Calculated properties

When an ordered monolayer of the phosphonic acid C18H39O3P (R-PO(OH)2 → RPO3H* + H*, R = octadecyl, H* on a surface anion) on bare β-Ga2O3(010) is calculated with BEEF-vdW on rev-vdW-DF2 geometries (remark: this kind of calculation missed its lab check; at one density or more, protons moved, so the layer isn't quite the equation's product; at one density or more, includes a rearrangement of the surface), the grafting density giving the lowest per-molecule energy (of 1.46, 2.91 and 4.37) is 1.46 molecules/nm². We ran rev-vdW-DF2 on an ordered monolayer of the phosphonic acid C11H23O3P (R-PO(OH)2 → RPO3H* + H*, R = undec-10-enyl, H* on a surface anion) on adsorbate-free monoclinic ZrO2(-111) surface (remark: this kind of calculation missed its lab check; at one density or more, a proton has passed between the heads, so the equation gives their average form; at one density or more, protons moved, so the layer isn't quite the equation's product) and found that its surface coverage giving the lowest energy per molecule, out of 2.25 and 4.51 is 2.25 molecules/nm². We ran r²SCAN+rVV10 on rev-vdW-DF2 geometries on an ordered monolayer of the thiol C6HF5S (R-SH → RS* + ½ H2, R = pentafluorophenyl) on bare Ta(110) (remark: this kind of calculation missed its lab check; at one density or more, a packing with broken molecules is lower, so the layer may not last; at one density or more, a ring has leant over, and binds through its carbons) and found that its grafting density giving the lowest per-molecule energy (of 3.26, 3.72 and 4.35) is 3.26 molecules/nm². We ran r²SCAN+rVV10 on rev-vdW-DF2 geometries on an ordered monolayer of the thiol C8H18S (R-SH → RS* + ½ H2, R = octyl) on clean RuAl(110) surface (remark: this kind of calculation missed its lab check; r2SCAN+rVV10's magnetism here may be an artefact) and found that its grafting density giving the lowest per-molecule energy (of 3.19, 3.99 and 5.32) is 3.99 molecules/nm². When an ordered monolayer of the carboxylic acid C19H38O2 (R-COOH → RCOO* + ½ H2, R = octadecyl) on clean Cu(110) is calculated with r²SCAN+rVV10 on rev-vdW-DF2 geometries (remark: this kind of calculation missed its lab check), the grafting density giving the lowest per-molecule energy (of 3.72, 4.46 and 5.58) is 4.46 molecules/nm². We ran optB88-vdW on rev-vdW-DF2 geometries on an ordered monolayer of the aminosilane C10H17NSi (O-H* + R-SiMe2(NMe2) → O-SiMe2R* + HNMe2, R = phenyl) on Si(111), with one OH on each top Si atom (remark: this kind of calculation missed its lab check; at one density or more, includes a rearrangement of the surface) and found that its grafting density giving the lowest per-molecule energy (of 2.23, 2.61 and 3.13) is 2.23 molecules/nm². We ran BEEF-vdW on rev-vdW-DF2 geometries on an ordered monolayer of the phosphonic acid C10H6F17O3P (R-PO(OH)2 → RPO3H* + H*, R = 1H,1H,2H,2H-perfluorodecyl, H* on a surface anion) on clean GaN(10-10) surface (remark: this kind of calculation missed its lab check; at one density or more, protons moved, so the layer isn't quite the equation's product) and found that its grafting density giving the lowest per-molecule energy (of 2.03, 2.43 and 3.04) is 3.04 molecules/nm². When an ordered monolayer of the carboxylic acid C13H26O2 (R-COOH → RCOO* + H*, R = dodecyl, H* on a surface anion) on bare tetragonal SrTiO3(001), SrO-ended is calculated with r²SCAN+rVV10 on rev-vdW-DF2 geometries (remark: this kind of calculation missed its lab check; at one density or more, includes a rearrangement of the surface), the surface coverage giving the lowest energy per molecule, out of 3.3 and 4.95 is 3.30 molecules/nm².